HgCsFCl2 [#11] / GGA-PBEsol / minimum atomic pair distance r_min 2.111 Å
SnTiS4 [#17], Al atom occupying a Sn lattice site (Al_Sn), site fraction 1/4 / HSE06 hybrid DFT / computed E_gap (HOMO-LUMO) 1.284 eV / net spin magnetic moment per cell 1 μ_B / maximum site-projected spin moment 0.311 μ_B
magnesium orthovanadate [#64], Ti atom occupying a Mg lattice site (Ti_Mg) (site 2 of 2), site fraction 1/6 / HSE06 hybrid DFT / energy of substitution -0.70 eV
Ta2Ti (1 1 0) surface [#139], 11.6 Å thick film / vdW-DF-C09 / E_vac − E_F 4.31 eV
OsRb2F6 [#225], neutral Os vacancy defect (Vac_Os), calculated in a cell of 36 atoms / HSEsol / net spin magnetic moment per cell 8 μ_B / maximum site-projected spin moment 1.716 μ_B
PtFeSc2 [#123] / GGA-PBEsol (remark: doubtful) / average Fermi velocity 5.534 10⁵ m/s
SrAsP2 [#2] / HSE06 hybrid DFT / computed band gap E_g 1.10 eV
SnGe6 [#2], neutral Sn vacancy defect (Vac_Sn), supercell of 28 atoms, under germanium-rich conditions / PET-OMAD-S (machine-learned potential) / formation energy E_f 1.97 eV